DFT-PBEsol run on Rh1 Ta1 (P4/mmm) (remark: without LO-TO splitting) finished: highest Γ-point phonon frequency = 201 1/cm
DFT-r2SCAN run on Ta3Pd2 (I4/mmm), +3% biaxial strain in the (100) plane finished: mean atomic volume = 16.9 Å³/atom